Simulation summary

Sc2SiO5 (I41/amd) / rigid-ion Morse (force field) / shear modulus (Hill average): 102.6 GPa / Young's modulus (Hill average): 260.4 GPa / elastic constant C11: 353.9 GPa / elastic constant C12: 124.5 GPa / elastic constant C13: 125.3 GPa / elastic constant C33: 254.8 GPa
Ir5Pt (Cmmm) / MACE-MPA-0 (machine-learned potential) / shear modulus (Hill average): 186.7 GPa / Young's modulus (Hill average): 484.1 GPa / Poisson's ratio (Hill average): 0.296 / longitudinal speed of sound in a polycrystal: 5.406 km/s / transverse speed of sound in a polycrystal: 2.909 km/s / elastic Debye temperature: 396.5 K
KTaO₃ (No. 99) / DFT-PBEsol / shear modulus (Hill average): 127.2 GPa / Young's modulus (Hill average): 315.2 GPa / elastic constant C11: 453.2 GPa / elastic constant C12: 77.39 GPa / elastic constant C13: 81.15 GPa / elastic constant C33: 427.4 GPa; vs observed: KTaO3 (Pm-3m): shear modulus = 124 GPa, Young's modulus = 316 GPa
LaZn₂GeC (No. 63) / PET-OMAD-S (machine-learned potential) / shear modulus (Hill average): 39.12 GPa / Young's modulus (Hill average): 102.4 GPa / highest zone-centre vibration of the computed cell: 708.1 cm⁻¹ / Poisson's ratio (Hill average): 0.309 / longitudinal speed of sound in a polycrystal: 4.521 km/s / transverse speed of sound in a polycrystal: 2.378 km/s
ZnHg₄SeTe₄ (No. 1) / PET-OMat-S+D3(BJ) (machine-learned potential) / shear modulus (Hill average): 14.56 GPa / Young's modulus (Hill average): 39.14 GPa / highest zone-centre vibration of the computed cell: 200.9 cm⁻¹ / energy of mixing from Zn5SeTe4 and Hg5SeTe4 in the I-4 structure: 2.453 meV/atom / Poisson's ratio (Hill average): 0.344 / longitudinal speed of sound in a polycrystal: 2.867 km/s
MgCd₃S₂Te₂ (No. 8) / PET-MAD-S 1.6+D3(BJ) (machine-learned potential) / shear modulus (Hill average): 14.21 GPa / Young's modulus (Hill average): 38.83 GPa / Poisson's ratio (Hill average): 0.366 / longitudinal speed of sound in a polycrystal: 3.693 km/s / transverse speed of sound in a polycrystal: 1.698 km/s / elastic Debye temperature: 186.1 K
Ti₅VSn₂O₂ (No. 38) / PET-OMat-S (machine-learned potential) (remark: doubtful: it relaxed to a cell whose proportions differ from the given one's by over 8%) / shear modulus (Hill average): 53.41 GPa / Young's modulus (Hill average): 139.9 GPa / highest zone-centre vibration of the computed cell: 500.0 cm⁻¹ / Poisson's ratio (Hill average): 0.310 / longitudinal speed of sound in a polycrystal: 5.609 km/s / transverse speed of sound in a polycrystal: 2.945 km/s
Ti4Ag4Cu4Al3Ga (P-43m) / PET-OMAD-S (machine-learned potential) / shear modulus (Hill average): 30.79 GPa / Young's modulus (Hill average): 85.41 GPa / highest zone-centre vibration of the computed cell: 290.2 cm⁻¹ / energy of mixing from TiAgCuAl and TiAgCuGa in the F-43m structure: -0.009 meV/atom / Poisson's ratio (Hill average): 0.387